{"compound": "CMgN2", "space_group": "No. 194", "system": "copper at an interstitial site (Cu(i))", "method": "HSE06", "transition level (−/+) above E_v [eV]": 3.71, "transition level (−/+) below E_c [eV]": 1.26}
{"compound": "YPdSn", "space_group": "Pnma", "system": "neutral Pd vacancy, Pd-rich", "method": "r2SCAN", "formation energy [eV]": 2.04}